With PET-MAD-S 1.6 (machine-learned potential), we obtain for Na5InS4 (#11) (+0.75% isotropic strain within the (010) plane) a mean atomic volume of 23.4 Å³/atom.
Calculations on Mg2HgZnSe4 (#8) with PBE+D3 (remark: doubtful: it includes the strain energy of another functional's geometry) yield a ΔE_f of -0.85 eV/atom.
With GFN1-xTB (tight binding), we obtain for NbMoS4 (P-6m2) a mean atomic volume of 17.0 Å³/atom.
Calculations on Fe3Co2Mn (#164) (+1% isotropic strain within the (0001) plane) with DFT (PBEsol) yield a strain perpendicular to the (0001) plane of -0.619 %.
With r2SCAN meta-GGA, we obtain for ZrSi2 (Cmcm) (+1% biaxial strain in the (001) plane) an average DOS within approximately ±0.2 eV of the Fermi level of 0.215 states/eV per atom.
With Tersoff (force field), we obtain for silica (SiO2) (#5) (-2% isotropic strain within the (001) plane) a strain energy of 5.075 meV per atom and an average of the two in-plane principal stresses (tension taken as positive) of -2.145 GPa.
With r2SCAN+D4, we obtain for LiCl (P63mc) a theoretical min. direct gap of 6.704 eV. In the lab, LiCl (NaCl structure, Fm-3m) shows a band gap of 9.5 eV (approximate value).
With DFT (PBE), we obtain for chromium monosilicide (CrSi) (#194) a net magnetization of 0.95 μ_B/atom.